{"formula": "CuRhCa", "sg": "Imma, orthorhombic", "xc": "r2SCAN", "average partial charge on calcium by Bader partitioning [e]": 1.31, "average partial charge on rhodium by Bader partitioning [e]": -0.99, "average partial charge on copper by Bader partitioning [e]": -0.32}
{"formula": "AuNi4Se8", "sg": "F-43m, cubic", "xc": "r2SCAN", "intraband plasma frequency [eV]": 2.54, "root-mean-square Fermi velocity [×10⁵ m/s]": 2.82, "ρ0 × λ [×10⁻¹⁶ Ω m²]": 22.7}
{"formula": "Sn2Cs2Sb2Te", "sg": "C2/m, monoclinic", "xc": "r2SCAN+rVV10", "electric field gradient Vzz at Sb [×10²¹ V/m²]": 12.2, "Sb quadrupolar asymmetry parameter ηQ": 0.57, "magnitude of the Sb quadrupole coupling constant [MHz]": 161, "highest-frequency Sb NQR line [MHz]": 45.7, "electric field gradient Vzz at Te [×10²¹ V/m²]": 67.6, "Te quadrupolar asymmetry parameter ηQ": 0.14}
{"formula": "HoCu3Mn4O12", "sg": "Im-3", "xc": "r2SCAN+U", "remark": "4f moments left out", "log-log slope of magnetic moment versus volume": 0.74, "bulk modulus under hydrostatic loading [GPa]": 222}